Computed values

Crystal	Space group	Theory	Remark	Result
hexagonal NbNi2	P6/mmm	BEEF-vdW	-	near-Fermi-level density of states (DOS, window half-width ≈ 0.2 eV) 1.356 states/eV per atom; ⟨vF⟩ 3.164 10⁵ m/s
tetragonal Rb2SeO2F4	I4/mmm	GGA-PBEsol	without LO-TO splitting	highest-frequency Γ mode without LO–TO splitting 858 cm-1